Calculated properties

- transition state for the gas-phase protolysis reaction CrO2Cl2 + HCOOH → CrO2(HCOO)Cl + HCl, singlet-state reaction: ωB97X-D3(BJ) d(Cr–Cl) of the breaking bond 2.67 Å, Mayer bond order for the Cr-Cl bond being cleaved 0.47, d(H–O) of the breaking bond 1.35 Å, Mayer bond order for the H-O bond being cleaved 0.29, length of the developing chromium–oxygen bond 1.90 Å, Mayer bond order between the bond-forming Cr and O atoms 0.60
- gas-phase silyl group transfer between CrO2Cl2 and SiH4 producing CrO2(SiH3)Cl and HCl: ωB97X-D3(BJ) distance between the Cr and Cl atoms of the reacting bond in the first reactant 2.11 Å, first-reactant Mayer bond order for the Cr–Cl bond that undergoes reaction 1.05, Hirshfeld charge q_Cr in reactant 1 0.70 e, separation between the H and Si atoms of the second reactant's reacting bond 1.48 Å, H–Si Mayer bond order in the second reactant (reacting bond) 0.96